Al2NP (11-20) surface (R3m), d_slab = 3.4 Å; PET-OMat-S (machine-learned potential); E_surf 0.40 J/m2
SnS (010) surface (Pnma), d_slab = 8.0 Å; LDA (remark: doubtful: it includes the strain energy of another functional's geometry); E_surf 0.51 J/m2
ordered AlAs0.5Sb0.5 (11-20) surface (R3m), d_slab = 6.3 Å; SevenNet-0 (machine-learned potential); E_surf 0.46 J/m2
B2 KCl (Pm-3m), (110) surface, 7.9 Å film; PBEsol; E_surf 0.21 J/m2 [measured: KCl (Fm-3m): mean surface energy 0.11 J/m² (298 K)]
LiBaBi (10-10) surface (P-62m), d_slab = 14.5 Å; revTPSS (remark: doubtful: it includes the strain energy of another functional's geometry); E_surf 0.58 J/m2
Ag2GeO3 (100) surface (Pmmn), d_slab = 6.1 Å; PBE (remark: doubtful: it includes the strain energy of another functional's geometry); E_surf 0.50 J/m2
corundum-type In2O3 (0001) surface (R-3c), d_slab = 9.8 Å; PBEsol (remark: doubtful: it includes the strain energy of another functional's geometry); E_surf 1.14 J/m2
Na2CoRuO4 (010) surface (C2/m), d_slab = 4.5 Å; PBE; E_surf 0.99 J/m2
V2CN (110) surface (P4/mmm), d_slab = 6.2 Å; PBE; E_surf 1.17 J/m2
ordered NbAs0.5P0.5 (100) surface (Pmm2), d_slab = 5.1 Å; optB88-vdW (remark: doubtful: it includes the strain energy of another functional's geometry); E_surf 2.44 J/m2
FeCoPt2 (110) surface (Pmmm), d_slab = 6.6 Å; PBE (remark: doubtful: the reference from which the result counts may be unsound); E_surf 0.86 J/m2
2H-Ag (11-20) surface, d_slab = 5.9 Å; LDA (remark: doubtful: it includes the strain energy of another functional's geometry); E_surf 1.33 J/m2 [measured: Ag (Fm-3m): mean surface energy 1.14 J/m² (crystal-vapor)]